First-principles data

| formula | symmetry | system | functional | result |
|---|---|---|---|---|
| LaSeCl | #62 | - | HSE06 | average volume per atom 25.1 Å³ per atom |
| Bi<sub>2</sub>Cu<sub>4</sub>CoPd<sub>5</sub> | #8 | - | PBEsol | average distance from the Pd site to its first coordination shell 2.748 angstrom |
| Co<sub>7</sub>Cu<sub>5</sub> | #156 | - | HSE06 | N(E) within ~0.4 eV of E<sub>F</sub> 0.331 states/eV per atom; spin polarisation in the vicinity of the Fermi level -34.91 %; highest spin magnetic moment among all atomic sites 2.107 μ_B |
| Ni<sub>7</sub>Rh | #225 | -2.4% biaxial strain in the (001) plane, other dimensions held | HSE06 | N(E) within ~0.2 eV of E<sub>F</sub> 0.359 states/eV per atom; spin polarisation in the vicinity of the Fermi level -24.19 %; highest spin magnetic moment among all atomic sites 1.169 μ_B |
| C<sub>4</sub>H<sub>10</sub>NO<sub>5</sub>Re | #29 | at 1 GPa | HSE06+D3 | calculated electronic band gap 5.24 eV |
| MnAgKCl<sub>6</sub> | #149 | - | MACE-MPA-0 (machine-learned potential) | B<sub>0</sub> 11 GPa |
| BaOsFeO6 | P-31m | - | PET-OMat-S (machine-learned potential) | isotropic shear modulus μ (Hill approximation) 25.47 GPa; Young's modulus (Voigt–Reuss–Hill average) 67.56 GPa; highest Gamma-point phonon wavenumber of the calculated cell 618.0 cm^-1; total-energy difference E − E(ordered P312) 184.9 meV atom⁻¹; Poisson's ratio (Hill) 0.326; longitudinal wave velocity of the polycrystalline aggregate 4.132 km s⁻¹ |
| Nb<sub>2</sub>CoLaO<sub>7</sub>Br | #123 | -1.5% biaxial strain in the (001) plane | AM05 | magnetic moment 0.25 μ_B/atom |